First-principles data

Mg substituting for Al at the Σ5 (310)[001] symmetric tilt grain boundary in L1_2-Al<sub>3</sub>Sc (1.06 nm² per solute atom) was studied in DFT-PBEsol (remark: not checked against measurements), where its segregation energy from a substitutional site in bulk Al3Sc (negative if bound) (most stable site) equals -0.32 eV.

Within DFT-PBEsol, Cu substituting for Al at the coincidence interface of Al3Sc(111) with Ru(0001) (one solute atom per 0.87 nm², matched at 3:13 surface cells, rotated by 16.1°, Ru strained by 2.7% and 2.7%) (remark: not checked against measurements; an idealized interface, with no sites tried inside the Ru) is found to have a segregation energy from a substitutional site in bulk Al3Sc (negative if bound) (most stable site) of 0.15 eV.